| compound | space group | method | work function Φ [eV] |
|---|---|---|---|
| Ta5N6 (11-22) | P63/mcm, #193 | DFT-r2SCAN | 4.11 |
| ZrGe (010) | Cmcm, #63 | DFT-r2SCAN | 4.38 |
| Ag5Sn3 (113) | Cmcm, #63 | DFT-r2SCAN | 4.29 |
| ordered Cu2Te2.5S0.5 (010) | Pmmn, #59 | DFT-r2SCAN | 4.66 |